Computed values

CaMgHgF6 [Imm2] was studied in HSE06, where its electron band mass equals 0.61 mₑ.
In the lab, Cr3Si (Pm-3n) shows a formation enthalpy of -138.1 kJ/mol. Within r2SCAN+rVV10, A15 trichromium silicide is found to have a formation energy per atom of -0.2 eV/atom.